Computed values

substitutional Co on the W site next to Se vacancy in freestanding 2H-WSe2 monolayer
functional: dielectric-dependent range-separated hybrid r2SCAN
most stable charge with Fermi level in mid gap: 0.00 e
highest stable charge: 1 e
lowest stable charge: -2 e

free-standing 2H-WS2 monolayer with an adsorbed Ge atom
functional: dielectric-dependent range-separated hybrid r2SCAN
most stable charge with Fermi level in mid gap: 0.00 e
highest stable charge: 2 e
lowest stable charge: 0.00 e

Mo_S in free-standing monolayer 2H-MoS2 under 2% biaxial tensile strain
functional: r2SCAN+rVV10
most stable charge with Fermi level in mid gap: 0.00 e

Pt substitutional at the Te site of freestanding single-layer 2H-MoTe2
functional: HSE
most stable charge with Fermi level in mid gap: 0.00 e
highest stable charge: 0.00 e
lowest stable charge: -1 e